Calculated properties

PBEsol on HSE06 geometries predicts that a pair made of interstitial fluorine and fluorine incorporated on the oxygen sublattice in α-quartz silica (P3₂21, No. 154) (charge -1, spin 1/2, about C1 symmetry, nucleus: O with 2 Si at 1.60 to 1.69 Å, 3.41 Å from the atom with the most spin) (remark: this charge is never the stable one) has a ¹⁷O Fermi contact term of -16.6 MHz, an anisotropic ¹⁷O hyperfine coupling constant b (A∥ = a + 2b) of -2.42 MHz, a ¹⁷O quadrupole coupling constant of -5.38 MHz and a Voronoi spin population of the atom of 0.024 electrons.

PBEsol on HSE06 geometries gives interstitial gold in monoclinic hafnium oxide (P2₁/c, No. 14) (charge 0, spin 1/2, about C1 symmetry, nucleus: O with 3 Hf at 2.12 to 2.23 Å and 1 Au at 2.26 Å, 2.26 Å from the atom with the most spin) (remark: this charge is never the stable one) a ¹⁷O Fermi contact term of -37.3 MHz, an anisotropic ¹⁷O hyperfine coupling constant b (A∥ = a + 2b) of -28.8 MHz, a ¹⁷O quadrupole coupling constant of -2.82 MHz and a Voronoi spin population of the atom of 0.176 electrons.